[hybrid DFT (HSE06)] orthorhombic TiV2C [Cmcm]: bulk modulus = 240 GPa
[DFT (PBEsol)] Ti4Ru3In [P4/mmm]: bulk modulus = 195 GPa
[DFT (PBEsol)] Y2Sc2AlN5 [Immm]: bulk modulus = 189 GPa
[rVV10] trigonal InSnCrF6 [P3]: bulk modulus = 23 GPa
[DFT (PBEsol)] orthorhombic BaAgSnSb [Cmcm]: bulk modulus = 51 GPa
[DFT (PBEsol)] Sc4PdHg [P4/mmm]: bulk modulus = 79 GPa
[MACE-MPA-0 (machine-learned potential)] La2Pt2Al [Immm]: bulk modulus = 89 GPa
[DFT (PBEsol)] tetragonal Ir2Ni2GeSi [P4mm]: bulk modulus = 248 GPa